Simulation summary

HISS predicts that Hf on Si's site next to a vacancy of N in β-Si3N4 (space group P63/m) (on the N site with 3 Si neighbours at a mean 1.73 Å, net spin 0 μB at charge +1 and 1 μB at charge 0) (remark: such barriers missed their lab check, and real ones can be far lower) has a classical hole trapping barrier from configuration-coordinate potential energy curves, defect charge 0 before capture of 0.93 eV and a Marcus-theory energy barrier to hole capture, initial charge 0 of 0.72 eV.
DD-r2SCAN predicts that Au on Si's site in 3C-SiC (space group F-43m) (net spin 1 μB at charge +2 and 2 μB at charge +1) (remark: such barriers missed their lab check, and real ones can be far lower) has a classical hole trapping barrier from configuration-coordinate potential energy curves, defect charge +1 before capture of 0.00 eV and a Marcus-theory energy barrier to hole capture, initial charge +1 of 0.00 eV.
DD-r2SCAN gives the O-H pair (Oᵢ–Hᵢ) in bixbyite In₂O₃ (net spin 1 μB at charge 0 and 0 μB at charge -1) (remark: one charge is never the lowest (negative U); the host also self-traps holes; from an extrapolated curve; such barriers missed their lab check, and real ones can be far lower) a classical hole trapping barrier from configuration-coordinate potential energy curves, defect charge -1 before capture of 0.25 eV.
DD-r2SCAN gives Zn replacing Ti in anatase TiO₂ (net spin 1 μB at charge -1 and 0 μB at charge -2) (remark: one charge is never the lowest (negative U); the host also self-traps holes; from an extrapolated curve; such barriers missed their lab check, and real ones can be far lower) a classical hole trapping barrier from configuration-coordinate potential energy curves, defect charge -2 before capture of 0.00 eV and a Marcus-theory energy barrier to hole capture, initial charge -2 of 0.01 eV.
hybrid DFT (HSE06) gives Mg on Hf's site in HfO2 (space group Pca21) (net spin 0 μB at charge 0 and 1 μB at charge -1) (remark: one charge is never the lowest (negative U); the carrier changes its orbital on the way; one vibration describes it poorly; from an extrapolated curve; such barriers missed their lab check, and real ones can be far lower) an Eb,n (classical, CC diagram, q = 0 before capture) of 0.00 eV, an Eb (Marcus), electron capture, q = 0 of 0.04 eV and a Marcus-theory energy barrier to hole capture, initial charge -1 of 0.26 eV.
DFT (r2SCAN) predicts that interstitial O in wurtzite AlN (space group P63mc) (net spin 1 μB at charge -1 and 0 μB at charge -2, in a metastable form at charge -1) (remark: one charge is never the lowest (negative U); from an extrapolated curve; such barriers missed their lab check, and real ones can be far lower) has a classical hole trapping barrier from configuration-coordinate potential energy curves, defect charge -2 before capture of 0.86 eV.
HISS gives the F-vacancy pair (Fᵢ–V_Ga) in wurtzite GaN (space group P6₃mc, No. 186) (net spin 0 μB at charge -2 and 1 μB at charge -3) (remark: a lower electronic state was found; one charge is never the lowest (negative U); one vibration describes it poorly; such barriers missed their lab check, and real ones can be far lower) an Eb,n (classical, CC diagram, q = -2 before capture) of 0.92 eV and a classical hole trapping barrier from configuration-coordinate potential energy curves, defect charge -3 before capture of 0.04 eV.
DFT (r2SCAN) gives vanadium replacing Zr in monoclinic ZrO₂ (net spin 0 μB at charge +1 and 1 μB at charge 0) (remark: the host also self-traps holes; such barriers missed their lab check, and real ones can be far lower) a classical hole trapping barrier from configuration-coordinate potential energy curves, defect charge 0 before capture of 0.17 eV and a Marcus-theory energy barrier to hole capture, initial charge 0 of 0.07 eV.
HISS predicts that Sr on La's site in hexagonal La2O3 (space group P-3m1) (net spin 2 μB at charge +1 and 1 μB at charge 0) (remark: the same atoms are lower as another defect; the host also self-traps holes; such barriers missed their lab check, and real ones can be far lower) has a classical hole trapping barrier from configuration-coordinate potential energy curves, defect charge 0 before capture of 0.01 eV and a Marcus-theory energy barrier to hole capture, initial charge 0 of 0.01 eV.
DFT (r2SCAN) gives Tc replacing Ti in tetragonal SrTiO₃ (net spin 3 μB at charge 0 and 2 μB at charge -1) (remark: one charge would lose its carrier to a band; depends on the cell's size; may include a distortion of the host itself; such barriers missed their lab check, and real ones can be far lower) an Eb,n (classical, CC diagram, q = 0 before capture) of 0.14 eV and an Eb (Marcus), electron capture, q = 0 of 0.14 eV.
HISS gives the vacancy-Li pair (V_O–Li_Ga) in β-Ga₂O₃ (on the Ga site with 4 O neighbours at a mean 1.84 Å and the O site with 3 Ga neighbours at a mean 1.91 Å, net spin 2 μB at charge +2 and 1 μB at charge +1) (remark: from an extrapolated curve; such barriers missed their lab check, and real ones can be far lower) an Eb,n (classical, CC diagram, q = +2 before capture) of 1.05 eV.
HISS predicts that Bi on Y's site in cubic Y2O3 (space group Ia-3) (on the Y site with 6 O neighbours at a mean 2.28 Å, net spin 1 μB at charge -3 and 0 μB at charge -4) (remark: one charge is never the lowest (negative U); it has rearranged away from the named sites; the same atoms are lower as another defect; such barriers missed their lab check, and real ones can be far lower) has an Eb,n (classical, CC diagram, q = -3 before capture) of 0.07 eV and an Eb (Marcus), electron capture, q = -3 of 0.07 eV.
DD-r2SCAN predicts that As replacing Al in α-Al₂O₃ (net spin 1 μB at charge -3 and 0 μB at charge -4, in a metastable form at charge -3) (remark: one charge is never the lowest (negative U); an unsure charge correction; the carrier changes its orbital on the way; such barriers missed their lab check, and real ones can be far lower) has an Eb,n (classical, CC diagram, q = -3 before capture) of 0.05 eV and an Eb (Marcus), electron capture, q = -3 of 0.05 eV.
hybrid DFT (HSE06) predicts that Cu replacing Si in zincblende Si₀.₅Ge₀.₅ (space group F-43m, No. 216) (an ordered alloy, net spin 1 μB at charge 0 and 0 μB at charge -1) (remark: the spin is unsure; a lower electronic state was found; the carrier changes its orbital on the way; from an extrapolated curve; such barriers missed their lab check, and real ones can be far lower) has a classical hole trapping barrier from configuration-coordinate potential energy curves, defect charge -1 before capture of 0.18 eV.
DD-r2SCAN predicts that the N-Li pair (N_O–Li_Zn) in InGaZnO₄ (space group P2/m, No. 10) (with its cations ordered, on the O site with 2 Ga + 2 Zn neighbours at a mean 1.99 Å, net spin 1 μB at charge +3 and 2 μB at charge +2, in a metastable form at charge +2) (remark: one charge is never the lowest (negative U); from an extrapolated curve; such barriers missed their lab check, and real ones can be far lower) has an Eb,n (classical, CC diagram, q = +3 before capture) of 0.02 eV, an Eb (Marcus), electron capture, q = +3 of 0.03 eV and a Marcus-theory energy barrier to hole capture, initial charge +2 of 0.41 eV.
DFT (r2SCAN) gives the Si-Al pair (Siᵢ–Al_Si) in diamond cubic Si (space group Fd-3m, No. 227) (net spin 1 μB at charge +2 and 0 μB at charge +1) (remark: it has rearranged away from the named sites; one charge would lose its carrier to a band; such barriers missed their lab check, and real ones can be far lower) a classical hole trapping barrier from configuration-coordinate potential energy curves, defect charge +1 before capture of 0.03 eV and a Marcus-theory energy barrier to hole capture, initial charge +1 of 0.03 eV.